Computed values

FePd (R-3m) was studied in MEAM (force field), where its B_0 equals 169 GPa. Within AM05, Ag₂PbGeTe₄ (Ama2) (-2.4% biaxial strain in the (001) plane, other dimensions held) is found to have an E(ε) − E(0) of 7.070 meV atom⁻¹ and an avg. in-plane stress (+ = tension) of -1.585 GPa. Nb₂AsP (Imm2) (+1% biaxial strain in the (001) plane) was studied in RPBE, where its average volume per atom equals 17.4 Å3/atom. Within DFT (PBE), FeCo₂Cu (P4/mmm) is found to have a magnetic moment per atom of 1.48 Bohr magnetons per atom. When unstrained InP (sphalerite, F-43m) is measured, the band gap is 1.35 eV (at Γ). zinc-blende InP (F-43m) (+2% uniaxial strain along [111], other dimensions held) was studied in hybrid DFT (HSE06), where its calculated smallest direct gap equals 1.107 eV. In the lab, ScAlO3 (perovskite, Pnma) shows a density of 4.28 g/cm³. ScAlO3 (R-3) was studied in DFT-LDA, where its length of lattice vector a equals 4.998 Å, its lattice constant c equals 13.57 Å, its density ρ equals 4.071 g/cm^3 and its mean distance to the closest neighbouring atom equals 1.906 Å. Within DFT (PBEsol), TaNb3O8 (C2/m) (at 5 GPa) is found to have an average volume per atom of 11.4 Å3/atom. Pt₃PdSi₄ (Pm) (+1% biaxial strain in the (010) plane) was studied in DFT (PBEsol), where its density of states N(E) averaged over approximately E_F ± 0.2 eV equals 0.243 states/eV per atom, its E(ε) − E(0) equals 2.018 meV atom⁻¹ and its avg. in-plane stress (+ = tension) equals 2.257 GPa. perovskite-type Sc₃InB (at 12 GPa) was studied in DFT-LDA, where its density of states N(E) averaged over approximately E_F ± 0.2 eV equals 1.100 states/eV per atom. Within rVV10, Ge₂SSe (P1) is found to have a ΔE_f of -0.34 eV atom⁻¹. γ-indium monoselenide (+3% uniaxial strain along [0001]) was studied in PBE+D3(BJ), where its E(ε) − E(0) equals 2.177 meV atom⁻¹ and its applied uniaxial stress (σ > 0 for tension) equals 0.743 GPa. AgCd (P4/mmm) was studied in DFT (PBE), where its density of states N(E) averaged over approximately E_F ± 0.2 eV equals 0.246 states/eV per atom, its average Fermi velocity equals 14.68 10⁵ m/s, its modulus of rigidity (Hill average) equals 14.39 GPa, its aggregate Young's modulus Y (VRH) equals 40.54 GPa, its single-crystal elastic constant C11 equals 90.96 GPa and its single-crystal elastic constant C12 equals 57.21 GPa. TiMoS₂Se₂ (P3m1) was studied in PBE+D3(BJ), where its ΔE_f equals -0.97 eV atom⁻¹. As measured, SnS (Pnma) has a formation enthalpy of -100 kJ/mol, or -0.5182 eV/atom (298 K). beta-tin monosulfide was studied in DFT (r2SCAN) (remark: doubtful: it includes the strain energy of another functional's geometry), where its ΔE_f equals -0.47 eV atom⁻¹. Within DFT (PBEsol), ZrSi5C3Ge3 (P3m1) is found to have a density ρ of 4.595 g/cm^3, a mean distance to the closest neighbouring atom of 2.179 Å, a length of lattice vector a of 3.055 Å, a lattice constant c of 21.71 Å and an average distance from the Zr site to its 10 nearest neighbors of 2.956 Å. A 2D form of bismuth sulfide was studied in DFT (PBE), where its mean distance to the closest neighbouring atom equals 2.796 Å, its z_max − z_min of the atomic positions equals 6.639 Å, its length of lattice vector a equals 4.049 Å and its average distance from the S site to its first coordination shell equals 2.873 Å.